Calculated properties

CaCoO2 (space group R-3m) by r2SCAN+U => ΔH_f -2.22 eV atom⁻¹